| Compound | Symmetry | Theory | Result |
|---|---|---|---|
| monoclinic Na2UGeSe4 | No. 10 | r2SCAN+rVV10 | electrons per atom (filled shells, Se 4p) 4.6; band centre from the valence band top (filled shells, Se 4p) -2.72 eV |
| Pd6Ag3Ge | P21/m | DFT-r2SCAN | electrons per atom (filled shells, Ge 4p) 2.6; band centre from the Fermi level (filled shells, Ge 4p) -4.46 eV |
| monoclinic UOI3 | No. 12 | r2SCAN+rVV10 | electrons per atom (filled shells, I 5p) 5.1; band centre from the valence band top (filled shells, I 5p) -1.59 eV |
| hexagonal YNi2In3 | No. 191 | DFT-r2SCAN | electrons per atom (filled shells, In 5p) 2.4; band centre from the Fermi level (filled shells, In 5p) -3.38 eV |
| orthorhombic Pb2Mn2O5 | No. 62 | r2SCAN+U | electrons per atom (filled shells, O 2p) 5.0; band centre from the valence band top (filled shells, O 2p) -3.27 eV |
| Y3Zn2Ge4 | C2/m | DFT-r2SCAN | electrons per atom (filled shells, Ge 4p) 3.2; band centre from the Fermi level (filled shells, Ge 4p) -3.15 eV |
| Zr4Fe3Ru | P4/mmm | DFT-r2SCAN | electrons per atom (filled shells, Zr 4d) 3.1; band centre from the Fermi level (filled shells, Zr 4d) -2.27 eV; electrons per atom (filled shells, Fe 3d) 6.9; band centre from the Fermi level (filled shells, Fe 3d) -1.58 eV; electrons per atom (filled shells, Ru 4d) 7.4; band centre from the Fermi level (filled shells, Ru 4d) -2.62 eV |
| Sc6BiSb3As2 | C2/m | DFT-r2SCAN | electrons per atom (filled shells, Sb 5s) 1.6; band centre from the Fermi level (filled shells, Sb 5s) -9.33 eV; electrons per atom (filled shells, Sb 5p) 4.0; band centre from the Fermi level (filled shells, Sb 5p) -2.46 eV; electrons per atom (filled shells, As 4s) 1.6; band centre from the Fermi level (filled shells, As 4s) -10.93 eV |